When Li₅PS₄Cl₂ [Amm2] is calculated with LAK, the effective mass of electrons is 1.16 m0.

We ran GGA-PBE on cubic double perovskite Ba₂BiTaO₆ (-1.5% uniaxial strain along [001]) and found that its ρ is 7.808 g/cm^3, its mean nearest-neighbour (NN) spacing is 2.237 angstrom, its shortest bond length from Bi to its first coordination sphere is 2.291 angstrom, its maximum first-shell Bi–neighbour separation r_max is 2.344 angstrom and its mean transverse strain ε_trans is 0.318 %.

When TaSiC₂ [Pmm2] is calculated with DFT-LDA, the density of electronic states g(E) within roughly 0.2 eV on either side of the Fermi level is 0.378 states/eV per atom and the average electron speed at the Fermi level is 3.728 10⁵ m/s.

When the barium nickel tungsten oxide Ba₂NiWO₆ [Fm3̄m] is calculated with r²SCAN, the net spin moment is 0.20 Bohr magnetons per atom.

We ran GGA-PBE on the barium strontium zirconium oxide BaSrZr₂O₆ [Pmm2] (-0.75% biaxial strain in the (001) plane) (remark: doubtful) and found that its hole effective mass mh* harmonically averaged over directions is 1.450 m0.

We ran GGA-PBE on intermetallic AuIn₃ [P4/mmm] and found that its ρ is 9.111 g/cm^3, its mean nearest-neighbour (NN) spacing is 3.089 angstrom, its lattice parameter a is 3.315 angstrom, its c-axis length is 8.978 angstrom and its average of the 12 shortest interatomic distances from the Au site is 3.115 angstrom.

When an isolated sheet of molybdenum selenide MoSe₂ (+1% uniaxial strain along a shortest lattice vector) is calculated with rev-vdW-DF2, the lowest optical phonon frequency at Γ (imaginary shown as negative) is 161.2 cm^-1.

When intermetallic ReFePtNi [Pmmm] is calculated with LDA (VWN) (remark: not the ground state), the density of electronic states g(E) within roughly 0.2 eV on either side of the Fermi level is 1.423 states/eV per atom, the average electron speed at the Fermi level is 2.408 10⁵ m/s, the spin polarization near the Fermi level is 5.36 % and the maximum atom-resolved spin moment is 1.714 μB.